{"compound": "monoclinic Cu5LaS4", "space_group": "P2/c", "method": "PBE", "density [g/cm³]": 5.39, "energy above competing phases [meV/atom]": 23, "cohesive energy [eV/atom]": 4.06}
{"compound": "tetragonal CsPSZn2", "space_group": "I4mm", "method": "r2SCAN+rVV10", "density [g/cm³]": 4.62, "energy above competing phases [meV/atom]": -8, "cohesive energy [eV/atom]": 2.95}
{"compound": "monoclinic Cl6CoFe", "space_group": "P2/m", "method": "r2SCAN+rVV10", "computed band gap [eV]": 1.14}
{"compound": "orthorhombic PS2YZr", "space_group": "Fddd", "method": "r2SCAN", "volume [Å³ per atom]": 24.5}